Computed values

MACE-MPA-0 (machine-learned potential) gives tetragonal Sr4MgO5 [I4/mmm, tetragonal] (remark: without LO-TO splitting) a maximum zone-center phonon frequency (no LO-TO splitting) of 592 1/cm.

r2SCAN predicts that trigonal YAlWO6 [P312, trigonal] (remark: without LO-TO splitting) has a maximum zone-center phonon frequency (no LO-TO splitting) of 828 1/cm.

PET-OMat-S (machine-learned potential) predicts that Ta2Zr2MoP5 [P-6m2] (remark: without LO-TO splitting) has a maximum zone-center phonon frequency (no LO-TO splitting) of 402 1/cm.

LDA predicts that tetragonal MgNiSi [P4/nmm, tetragonal] (remark: without LO-TO splitting) has a maximum zone-center phonon frequency (no LO-TO splitting) of 363 1/cm.

PBEsol gives tetragonal Sc3MgIn2 [P4/mmm, tetragonal] (remark: without LO-TO splitting) a maximum zone-center phonon frequency (no LO-TO splitting) of 263 1/cm.

r2SCAN predicts that cubic ScTiRe4 [F-43m, cubic] (remark: without LO-TO splitting) has a maximum zone-center phonon frequency (no LO-TO splitting) of 271 1/cm.

PBEsol gives monoclinic PbSn2ZnS4 [Cm, monoclinic] ((100) in-plane biaxial strain of +3%, no out-of-plane cell relaxation) (remark: without LO-TO splitting) a maximum zone-center phonon frequency (no LO-TO splitting) of 303 1/cm.

r2SCAN predicts that trigonal Ba3HfZrTiO9 [P3m1, trigonal] (under biaxial strain of +1% in the (0001) plane) (remark: without LO-TO splitting) has a maximum zone-center phonon frequency (no LO-TO splitting) of 772 1/cm.